We ran RPBE on W self-diffusion along the coincidence interface of W(110) with Al-terminated α-Al2O3(0001) (matched at 11:4 surface cells, rotated by 7.1°, Al2O3 strained by 3% and -3.4%) (remark: the same calculation in r2SCAN missed its lab check; an idealized interface; metastable, as the host can rebuild around the defect; the cell's two interfaces act on each other across the thin layer) and found that its SIA formation energy of W is 0.46 eV.